Simulation summary

formula & symmetry & theory & adsorption energy of S by HSE06 [eV] \\
\hline
cubic Cu$_{3}$As(111) surface & Pm$\bar{3}$m, cubic & the study of adsorption in HSE06 (starting from r2SCAN's structures) & -0.32 \\